Computed values

clean AlN(10-10) surface, recoil ejection of N from the surface, kick 25° from the outward normal at a random open azimuth to the N atom, which has 3 N-Al bonds to the surface and is outermost, 0.93 nm² cell at 0 K, one trajectory after a recoil of 10.47 eV
functional: r2SCAN molecular dynamics
spin moment inside the atomic spheres of the nitrogen at 5.4 fs: 0.00 μB
spin moment inside the atomic spheres of the nitrogen at 10.84 fs: 0.00 μB
spin moment inside the atomic spheres of the nitrogen at 18.17 fs: 1.21 μB
spin moment inside the atomic spheres of the nitrogen at 27.54 fs: 1.48 μB
spin moment inside the atomic spheres of the nitrogen at 38.91 fs: 1.68 μB
spin moment inside the atomic spheres of the nitrogen at 54.6 fs: 1.82 μB

rearranged form of bare β-Si3N4(0001), recoil ejection of N from the surface, 11.79 eV primary knock-on atom N, 0.46 Å deeper than the outermost atom, 3 N–Si bonds to the slab, directed along the normal toward vacuum, 1.50 nm² cell, 0 K, one simulation
functional: r2SCAN molecular dynamics
spin moment inside the atomic spheres of the nitrogen at 67.49 fs: 1.88 μB